Simulation summary

- tetragonal FeMnO2 (P4/mmm): vdW-DF-cx net spin moment 1.69 Bohr magnetons per atom
- tetragonal RhZrHf2 (P4/mmm): PET-MAD-S 1.6 (machine-learned potential) shear modulus (VRH average) 43.83 GPa, Young's modulus E in the Hill approximation 115.4 GPa, single-crystal elastic constant C11 164.0 GPa, single-crystal elastic constant C12 93.89 GPa, single-crystal elastic constant C13 80.63 GPa, single-crystal elastic constant C33 122.4 GPa
- monoclinic Pt2SnS6 (C2/m): rVV10 cell volume per atom 21.3 Å³/atom
- hexagonal Al2CuAgO4 (P-6m2), (0001) biaxial strain, ε = +0.5%: HSE06 theoretical lowest direct band-gap energy E_dir 3.589 eV